Simulation summary

Compound, Theory, Remark, "Substitution energy E_sub (Sn from solid α-Sn, Si to solid Si) [eV]", Segregation energy relative to the equivalent site 4.6 Å below the surface (negative if this site is favored) [eV]
Sn in place of one Si atom 3.0 Å below the Si-terminated NiSi2(111) surface, rev-vdW-DF2, this method missed its lab check on pure metals, 1.15, -0.03